GaMgN [#129], (100) surface plane, film 7.9 angstroms in thickness | PBEsol | vacuum work function: 3.7 eV
AsLi6O8P [#6] | MACE-MPA-0+D3(BJ) (machine-learned potential) | formation energy from the elements: -2.4 eV per atom